| Compound | Case | Theory | Remark | Result |
|---|---|---|---|---|
| free-standing rutile (P42/mnm) TiO2(110) slab with 6 cation layers | 2 × 1 lateral supercell, no passivation, Be_Ti ×1 and V_O ×1 per 38 Å² cell, dopants in the mid-slab layers | r2SCAN+rVV10 | not checked against measurements | solution energy (taking up wurtzite BeO and giving off rutile TiO2) 2.088 eV per Be; magnitude of the change in the vacuum-level step ΔE_vac due to doping 0.10 eV |
| bilayer of GaSe-type Ga2SSe (S-Ga-Ga-Se from the bottom) on HfS2 in AbC BccB stacking | stacking listed bottom to top, anions in uppercase, layers strained to a common in-plane lattice constant | DFT-LDA | not checked against measurements | energy relative to AbC AbbA stacking 19.99 meV per unit cell; vertical separation between the closest atomic planes of neighboring layers 3.006 Å; electrostatic potential jump from the vacuum below to the vacuum above 232.6 mV; in-plane rigid-layer mode frequency 11.7 cm-1; layer-breathing mode (LBM) frequency for rigid layers 29.4 cm-1 |